monoclinic UNaI₄ in C2/m by HSE06 hybrid DFT => calculated Eg (1L) 2.02 eV